DFT results

Within RPBE, Sn solute at the Σ5(210)[001] STGB in bcc W (A = 0.90 nm² per solute) (remark: only its sign in r2SCAN was checked against measurements) is found to have a solute-induced change in the work of separation per solute atom in the Rice-Wang model, lowest-energy site on either fracture surface (negative = embrittling) of -2.74 eV.
O substituting for N at the Σ7 (21-30) twin boundary in WC-type TaN (A = 0.90 nm² per solute) was studied in GGA-PBEsol (remark: not checked against measurements; the cut leaves faces that lie above the crystal's plain ones), where its free-surface minus interface segregation energy per solute atom (Rice-Wang, negative = embrittling), with the solute at its as-cleaved surface site equals 0.45 eV.
vanadium at the Σ3 (112)[1-10] symmetric tilt grain boundary in fcc copper (A = 0.63 nm² per solute) was studied in r²SCAN (remark: only its sign was checked against measurements), where its free-surface minus interface segregation energy per solute atom (Rice-Wang, negative = embrittling), with the solute at its as-cleaved surface site equals 0.24 eV and its W_sep(segregated) − W_sep(clean), as-cleaved solute position equals 0.06 J m-2.
Fe at the Cu/TiN coincidence phase boundary with (111) planes facing each other and Ti-terminated TiN (interfacial solute density of one atom per 0.66 nm², 4:3 surface cells in coincidence at 30°, TiN side strained by -2.4% and -2.4%) was studied in RPBE (remark: the same calculation in r2SCAN missed its lab check; an idealized interface, with no sites tried inside the TiN; the conductor would break within itself first), where its Rice-Wang embrittlement energy per solute atom, signed negative for embrittlers and positive for cohesion enhancers, solute ending up on the TiN fracture surface equals 0.37 eV.
Au at a Σ3(110) twist GB in bcc Mo (A = 0.84 nm² per solute) was studied in RPBE (remark: only its sign in r2SCAN was checked against measurements), where its free-surface minus interface segregation energy per solute atom (Rice-Wang, negative = embrittling), with the solute at its as-cleaved surface site equals -1.31 eV.
interstitial O at the coincidence heterointerface joining Al-terminated θ-phase CuAl₂(001) to Ta-terminated WC-structured TaN(0001) (interfacial solute density of one atom per 1.08 nm², 3:15 surface cells in coincidence at 15°, TaN side strained by 0.1% and -3.7%) was studied in r²SCAN (remark: this method missed its lab check; an idealized interface, with no sites tried inside the TaN; the host has moments that may be an artifact; the conductor would break within itself first; the fracture surfaces are metastable), where its Rice-Wang embrittlement energy per solute atom, signed negative for embrittlers and positive for cohesion enhancers, solute ending up on the CuAl₂ fracture surface equals -0.06 eV and its change in ideal work of separation per unit area on solute segregation, solute remaining on the CuAl₂ surface equals -0.01 J m-2.
Within RPBE, hafnium at the coincidence-lattice interface of molybdenum (110) with the tantalum-terminated (0001) face of WC-type TaN (interfacial solute density of one atom per 1.05 nm², 15:14 surface cells in coincidence at 0.4°, TaN side strained by 1.4% and -0.7%) (remark: the same calculation in r2SCAN missed its lab check; an idealized interface, with no sites tried inside the TaN) is found to have a Rice-Wang embrittlement energy per solute atom, signed negative for embrittlers and positive for cohesion enhancers, solute ending up on the TaN fracture surface of 0.56 eV.
Within r²SCAN, Cr_Al at the Σ3 (111)[1-10] STGB in CsCl-type RuAl (A = 0.62 nm² per solute) (remark: not checked against measurements; the fracture surfaces are metastable) is found to have a solute-induced change in the work of separation per solute atom in the Rice-Wang model, lowest-energy site on either fracture surface (negative = embrittling) of -0.36 eV, a segregation-induced change in ideal work of fracture per unit area, solute at its most stable site on either fracture surface of -0.09 J m-2 and a solute segregation energy to the free surface of RuAl, substitutional bulk reference, most favourable site on either fracture surface (negative favours segregation) of -0.30 eV.
Within r²SCAN, Zr solute at the (11-24)[1-100] symmetrical tilt grain boundary in hcp Ru (A = 0.65 nm² per solute) (remark: only its sign was checked against measurements; the host has moments that may be an artifact) is found to have a solute-induced change in the work of separation per solute atom in the Rice-Wang model, lowest-energy site on either fracture surface (negative = embrittling) of -0.80 eV and a segregation-induced change in ideal work of fracture per unit area, solute at its most stable site on either fracture surface of -0.20 J m-2.
Mn at the Cu/rock-salt TaN coincidence interface (Cu(111) ∥ TaN(111), Ta-terminated) (interfacial solute density of one atom per 0.72 nm², 13:9 surface cells in coincidence at 13.9°, TaN side strained by -2.3% and -2.3%) was studied in r²SCAN (remark: this method missed its lab check; an idealized interface, with no sites tried inside the TaN; the partner has distorted; the conductor would break within itself first), where its Rice-Wang change in cleavage work per impurity atom (negative when embrittling), impurity left on the Cu side of the cleaved interface equals -0.03 eV and its change in work of separation per unit area (solute on the Cu fracture surface) equals -0.01 J m-2.